DFT results

[HSE06 on r2SCAN geometries] glassy InGaZnO4, O atom (bonded to 1 In, 1 Ga and 1 Zn; 3.73 Å from the defect) at an O vacancy (charge +2; the missing O was bonded to 1 Ga and 2 Zn; nearest metals Zn at 2.0 Å, Zn at 2.0 Å, Ga at 2.6 Å, Ga at 2.9 Å and In at 3.7 Å) (remark: such values missed their lab check; a learned potential made the glass; includes a lasting rearrangement of the glass): electric quadrupole coupling constant C_Q of the O-17 nucleus = 5.26 MHz